compound & space group & system & theory & remark & ballistic conductance per width [G₀/nm] & ballistic conductance per cross-sectional area [×10¹⁵ S/m²] & ratio to the bulk's ballistic conductance per area & ratio to the bulk's conductivity (at the same constant relaxation time) & share of the ballistic conductance in the majority spin channel [%] \\
\hline
NbAs & I4$_{1}$md & isolated 0.68 nm thick (112) slab, 6 atomic layers, unlike faces with the top one Nb-terminated, with 3.2 O atoms/nm² adsorbed in an ordered layer on the top face, 300 K, current along [1-10] & RPBE on rescaled r2SCAN geometries & not checked against measurements; functionals differ widely on its moments; another spin state competes & 1.64 & 0.186 & 3.08 & 0.844 & 48 \\